PBEsol run on Ta2NbN3 (R32), +2.4% biaxial strain in the (0001) plane (remark: without LO-TO splitting) finished: highest phonon wavenumber at q = 0 (without LO–TO splitting) = 545 cm⁻¹
PBEsol run on ScGaN2 (P3m1) finished: frequency of the lowest Γ-point optical mode (negative values denote imaginary frequencies) = 94.35 cm⁻¹, average lattice thermal conductivity at 300 K = 51.36 W/(m·K), lattice thermal conductivity perpendicular to the c axis at 300 K = 60.70 W/(m·K), κ_L along the c axis at 300 K = 32.67 W/(m·K), average lattice thermal conductivity of the isotopically pure crystal at 300 K = 53.44 W/(m·K)